Calculations on a surface Al atom (bonded to 3 O, and to O of the adsorbate; 0.3 Å above the adsorbate-free surface's top heavy atom; one of 3 alike) beside intact adsorbed Ti(OMe)4 on bare α-Al2O3 (0001) substrate (θ = 0.73 nm⁻²) with r2SCAN on r2SCAN+rVV10 geometries yield a Bader charge on Al in the ground state of 2.48 e, an atoms-in-molecules (AIM) charge on Al with the core vacancy present and its charge counted of 2.96 e and a range (max − min) of Al 2p3/2 shifts over like atoms in the initial-state approximation of 0.08 eV.